{"formula": "bare Si0.5Ge0.5(001)-2×1 surface", "case": "reaction SiH3CH3(g) → SiH2CH3* + H* (dissociative adsorption) at the two atoms of one dimer (bare Si and bare Si), 2.46 nm² surface cell", "xc": "r²SCAN+rVV10", "remark": "one random arrangement of the alloy", "TS distance between the two Si atoms that become bonded [Å]": 2.80, "d(H–Si) at the TS (bond formed) [Å]": 1.60, "TS bond length of the Si–H bond that is cleaved [Å]": 1.74, "lower bound on the TS imaginary frequency [1/cm]": 154}
{"formula": "clean silicon (100) surface with p(2×2) ordering of buckled dimers", "case": "reaction Si3H8 → Si2H5* + SiH3*, 1.18 nm² supercell", "xc": "r²SCAN+rVV10", "Si-Si distance at the transition state (a bond that the reaction forms, shortest of 3) [Å]": 2.31, "Si-Si distance at the transition state (a bond that the reaction forms, longest of 3) [Å]": 2.60, "d_TS(Si–H) of the bond formed in the reaction [Å]": 1.66, "transition-state distance of the cleaved Si-Si bond [Å]": 2.95, "lower limit of the transition-state imaginary frequency [1/cm]": 130, "zero-point correction to the TS energy referenced to the separated reactants [eV]": -0.01}